Computed values

Cu2Sn2PBi3 (space group C2, No. 5) by HSE06 hybrid DFT -> calculated band gap 0.00 eV
CuLaSe3 (space group R-3c, No. 167) by AM05 -> calculated band gap 0.00 eV
NbAlLu2O7 (space group Cm, No. 8), (001) biaxial strain, ε∥ = +1.6%, ε⊥ = 0 by AM05 -> calculated band gap 3.97 eV
BeCu2GeSe4 (space group I-4) by ωB97X -> calculated band gap 5.92 eV
Zn2MgCl6 (space group C2/m, No. 12) by evGW0@r²SCAN -> calculated band gap 7.37 eV
Ni4W (space group I4/m, No. 87) by HSE12 -> calculated band gap 0.00 eV
Ag3Cs2I2Br3 (space group C2/m, No. 12) by HSE06 hybrid DFT -> calculated band gap 3.49 eV
Cs2TeO2F4 (space group I4/mmm), at 3 GPa by B3PW91 -> calculated band gap 5.61 eV
NiZr2S4 (space group Cm, No. 8), -1.5% uniaxial strain parallel to [010] by r2SCAN meta-GGA (remark: doubtful: the gap is so narrow that the bands may be crossed or inverted) -> calculated band gap 0.09 eV
In2NaCl3 (space group Immm, No. 71) by HSE06 hybrid DFT -> calculated band gap 2.39 eV
Mg3Sn3Se2Te4 (space group C2/m), +1% uniaxial strain along [001] by HSE06 hybrid DFT -> calculated band gap 0.33 eV
SnIn2Ti5 (space group I4/mmm, No. 139) by optB88-vdW -> calculated band gap 0.00 eV
Ga2STe2 (space group Imm2, No. 44), (100) biaxial strain, ε∥ = +1.5%, ε⊥ = 0 by DSH -> calculated band gap 2.68 eV
Sr3Ni (space group P6322), on the lattice of Sr3Pt by PBEsol+DMFT -> calculated band gap 0.00 eV
SnSiGe2 (space group Amm2, No. 38) by HSE06 hybrid DFT -> calculated band gap 0.54 eV
CaRh3Ge2 (space group P6/mmm), -3% uniaxial strain along [0001] by DFT (PBEsol) -> calculated band gap 0.00 eV
PrAgAl3 (space group I4mm) by HSE06 hybrid DFT -> calculated band gap 0.00 eV
IrY6O12 (space group R-3, No. 148) by HSE06 hybrid DFT -> calculated band gap 2.00 eV
In5BP6 (space group C2/m, No. 12) by AM05 -> calculated band gap 0.00 eV
AuCuCs4As2 (space group C2/m, No. 12) by HSE06 hybrid DFT -> calculated band gap 1.60 eV
AgC4P3 (space group Ima2, No. 46) by AK13 -> calculated band gap 0.28 eV
Sn2Nb (space group Fddd, No. 70), at 1 GPa by r2SCAN meta-GGA -> calculated band gap 0.00 eV; vs experimental value: Sn2Nb (Fddd) at ambient pressure: band gap = 0 eV (a metal, no gap)
CdZn3Mg4Se8 (space group C2, No. 5) by mBJ -> calculated band gap 3.20 eV
CrNa3H6 (space group C2/m, No. 12) by r2SCAN meta-GGA -> calculated band gap 2.91 eV